Simulation summary

With PET-OMat-S (machine-learned potential), we obtain for Pt$_{5}$CoFe$_{2}$ in P4/mmm, no. 123 a wavenumber of the lowest-lying optical phonon at the Brillouin zone centre (negative if imaginary) of 69.53 cm^-1.